DFT results

## hydroxylated m-HfO₂(1̄11) with 2.3 terminal and 2.3 bridging OH groups per nm², band of the Hf-F stretch of F bonded to Hf and W (mixed with the symmetric Hf-O stretch of OH bonded to two Hf; the higher in wavenumber of 2 such; 2 modes per cell) at the reacting site after the step O-H* + WF6 → O-WF5* + HF, A_cell = 1.3 nm²
rev-vdW-DF2 results
remark: not checked against measurements; other bonds also changed, which the equation doesn't show; the product may have lower forms; less sure, as it couples to atoms that were held
infrared band strength per cell for out-of-plane polarisation: 52 km/mol

## bare Si(100), with buckled dimers (p(2×2)), reaction SiMe3(NHSiMe3) → SiMe3* + NHSiMe3* (dissociative adsorption), 1.18 nm² cell
r2SCAN+rVV10 results
length of the new Si-Si bond in the product: 2.35 Å
product bond length r(N–Si) for the newly formed bond: 1.73 Å

## ZnO in the NaCl (B1) structure with 12.5% aluminum on the metal sites and compensating metal vacancies on 6.25% of them, zero external stress, random alloy modelled by one Zn₃₉Al₆O₄₈ SQS
DFT (LDA) results
remark: the same calculation in r2SCAN+rVV10 missed its lab check
ΔE relative to wurtzite: 111.4 meV per formula unit

## ordered Ga₀.₁₂₅Al₀.₈₇₅N (Cm, No. 8), silver at the aluminum position, ordered alloy, Wyckoff position 2a, coordinated by 4 N at an average distance of 1.90 Å
DFT-r2SCAN results
remark: the spin is unsure
μ_Ag in the PAW sphere at defect charge state q = -1: 0.28 μB

## near-interfacial O_i defect in an a-HfO₂/a-In₂O₃ stack, interface 1, 2.4 Å into a-HfO₂, bonds to 1 Hf + 2 O (q = +2) and to 2 Hf + 2 In (q = -2)
DFT-HSE06 results
remark: one site in one model; the defect moves or rebonds away from this site
net spin magnetic moment in charge state 0: 0.00 μB
closest-neighbor bond length of the O atom, to Hf, charge state 0: 2.041 Å
partial charge of the oxygen atom from intrinsic atomic orbitals, charge state 0: -0.79 e

## the gas-phase dissociation NbF5(SMe2) → NbF4(SMe2) + F
ωB97M-V//ωB97X-D3(BJ) results
remark: not checked against measurements
energy required to break the bond at T = 0 K: 5.29 eV

## amorphous In-Zn oxide (In:Zn = 2:1), H atom (of a hydroxyl; nearest O at 1.012 and 1.61 Å; its O has In at 2.19 Å (which has 6 O), In at 2.22 Å (6 O), In at 2.25 Å (6 O)) at interstitial H (charge +1; as a hydroxyl; nearest metals In at 2.6 Å, In at 2.7 Å, In at 2.8 Å, In at 2.9 Å and In at 3.0 Å)
DFT-r2SCAN results
remark: such values missed their lab check, which had only other elements; a learned potential made the glass
²H quadrupole coupling constant C_Q: 0.165 MHz
ηQ: 0.06

## F-covered monoclinic HfO₂(1̄11), 18.3 F atoms/nm², reaction Hf* + 4 F* + 2 Sn(acac)2(g) → Hf vacancy + HfF2(acac)2(g) + 2 SnF(acac)(g) at a top Hf atom (originally bonded to 6 F; already out on the surface, 6.3 Å from its lattice site), rebuilt surface, 1.31 nm² simulation cell
r2SCAN+rVV10 results
remark: this method missed its lab check on which materials etch; the surface has many rebuilt forms, and lower ones may exist; the surface is metastable, as it has a lower form
net reaction energy per atom removed: 1.56 eV